First-principles data

With DFT-PBE, we obtain for ordered Ge2.5Sn0.5N4 in Pm a calculated bandgap of 1.26 eV. Calculations on α-quartz germanium(IV) oxide with HSE03 yield a calculated bandgap of 5.05 eV. In experiments on it, the band gap is 6.6 eV (hexagonal, quartz type).